First-principles data

vdW-DF-cx predicts that PtSi3Zr (space group P2/m, no. 10) has a mean density of states in a window of roughly ±0.2 eV centred on E_F of 0.259 states/eV per atom. DFT (r2SCAN) predicts that AsAu2Mg2Sb (space group P3m1, no. 156) has a mean density of states in a window of roughly ±0.2 eV centred on E_F of 0.175 states/eV per atom. DFT (PBEsol) predicts that Ta3TiW2C3 (space group P3m1) has a mean density of states in a window of roughly ±0.2 eV centred on E_F of 0.485 states/eV per atom. hybrid DFT (HSE06) predicts that Hf2V (space group C2/m, no. 12) has a mean density of states in a window of roughly ±0.2 eV centred on E_F of 0.537 states/eV per atom. mBEEF predicts that LuFeC2 (space group P4/nmm) has a mean density of states in a window of roughly ±0.2 eV centred on E_F of 0.409 states/eV per atom, a spin polarisation near the Fermi level of -29.86 % and a largest atomic spin magnetic moment of 1.999 μB. DFT (PBEsol) gives Ag2Cu5 (space group I4/mmm, no. 139) (started as I4/mmm) a mean density of states in a window of roughly ±0.2 eV centred on E_F of 0.297 states/eV per atom. mBEEF gives YLu2Hg3 (space group P4/mmm) a mean density of states in a window of roughly ±0.2 eV centred on E_F of 0.590 states/eV per atom. DFT (PBEsol) gives Hf4RhZr (space group P4/mmm, no. 123) (-0.5% uniaxial strain along [001]) a mean density of states in a window of roughly ±0.2 eV centred on E_F of 1.021 states/eV per atom, an E_strained − E_unstrained of 0.168 meV/atom and a stress along the uniaxial loading direction (positive for tension) of -0.328 GPa. r2SCAN-L predicts that InNi2 (space group Cmcm, no. 63) (+3% uniaxial strain along [100]) has a mean density of states in a window of roughly ±0.2 eV centred on E_F of 0.719 states/eV per atom. hybrid DFT (HSE06) predicts that NbNi2Rh2W (space group Imm2, no. 44) has a mean density of states in a window of roughly ±0.2 eV centred on E_F of 0.805 states/eV per atom. DFT (LDA) gives HfTe3 (space group Cmcm, no. 63) a mean density of states in a window of roughly ±0.2 eV centred on E_F of 0.297 states/eV per atom. DFT (r2SCAN) gives AgCu (space group R-3m) (+1.5% uniaxial strain along [0001], other dimensions held) a mean density of states in a window of roughly ±0.2 eV centred on E_F of 0.274 states/eV per atom, a mean magnitude of the group velocity on the Fermi surface of 12.84 10⁵ m/s, an E_strained − E_unstrained of 1.907 meV/atom and a stress along the uniaxial loading direction (positive for tension) of 3.077 GPa. mTASK predicts that S3Sn2Te3Zr (space group P3m1, no. 156) (-0.8% uniaxial strain along [11-20]) has a mean density of states in a window of roughly ±0.2 eV centred on E_F of 0.147 states/eV per atom. hybrid DFT (HSE06) gives Ga4HfSc (space group F-43m, no. 216) (on the lattice of ScHfAl4) a mean density of states in a window of roughly ±0.2 eV centred on E_F of 0.292 states/eV per atom. WC predicts that Co2CuHf4 (space group R-3m, no. 166) has a mean density of states in a window of roughly ±0.2 eV centred on E_F of 1.026 states/eV per atom. DFT (r2SCAN) predicts that cubic Al3Ti has a mean density of states in a window of roughly ±0.2 eV centred on E_F of 0.550 states/eV per atom and a mean magnitude of the group velocity on the Fermi surface of 5.427 10⁵ m/s.